Calculated properties

| compound | space group | system | theory | remark | computed energy band gap [eV] | experiment |
|---|---|---|---|---|---|---|
| caesium silver antimony chloride double perovskite | Fm-3m | - | BLYP | - | 1.5 | - |
| O3 Si1 Sn1 | Amm2 | - | B3LYP | - | 2.5 | - |
| LiAu2 | P-3m1 | - | PBEsol | - | 0.0 | - |
| ZrTiSe4 | P2/m | -1% biaxial strain in the (100) plane | PBE+D3(BJ) | - | 0.0 | - |
| La2GeBr2 | R-3m | - | HSE06 | - | 0.6 | - |
| S1 Se1 Sn2 | - | two-dimensional (2D) nanosheet | HSE06@PBE | - | 1.3 | - |
| magnesium monosulfide | P6_3mc | external pressure of 4.5 GPa | r2SCAN | - | 4.4 | - |
| Cu2 Ge2 Hf1 Ti1 | I4mm | +3.6% (110) biaxial strain, out-of-plane dimension fixed | PBEsol | - | 0.0 | - |
| Cd2 S2 Se1 Zn1 | P3m1 | strained +6.75% in shear between [0001] and [1-100] | HSE06@PBE | - | 1.4 | - |
| Mo1 Se3 Y1 | P3m1 | +3.6% (0001) biaxial strain | HSE06 | - | 0.0 | - |
| zinc-blende indium monoarsenide | F-43m | +3% (110) biaxial strain, out-of-plane dimension fixed | WC | - | 0.0 | unstrained InAs (zinc blende, F-43m): band gap = 0.36 eV |
| MgBrI | P3m1 | -1.6% uniaxial strain along [11-20] | PBE+D3(BJ) | - | 3.2 | - |
| Ba2 O9 Sr1 Ti3 | P3m1 | - | HSE06 | - | 3.8 | - |
| O8 Si2 Ta1 Y1 | I-4m2 | - | r2SCAN+D3(BJ)-ATM | - | 3.9 | - |
| cadmium sulphite | P2_1/m | - | r2SCAN | - | 3.0 | - |
| Ag2 In1 Sn1 | Cmmm | - | PBEsol | - | 0.0 | - |
| Ag1 Cu1 Li1 Te2 | C2/m | - | PBE+D2 | - | 0.0 | - |
| wurtzite gallium monoarsenide | P6_3mc | - | HSE06 | - | 1.3 | GaAs (cubic, F-43m): band gap = 1.42 eV (direct) |
| Ti3VO8 | P63mc | - | LDA | - | 0.0 | - |
| Tl2CsScF6 | I4/m | - | r2SCAN | - | 4.5 | - |
| cubic dimagnesium germanide | - | - | PBEsol | doubtful: the gap is so narrow that the bands may be crossed or inverted | 0.1 | band gap = 0.54 eV (antifluorite, 298 K) |
| Cl6 Cs1 Rb1 Sn2 | P4/mmm | constrained to the CsRbSn2Br6 lattice | HSE06@PBE | - | 2.2 | - |
| HgMnS2 | Cm | - | mBJ | - | 1.6 | - |
| Se2 Te1 Zn3 | P3m1 | - | PBE0@PBE | - | 2.1 | - |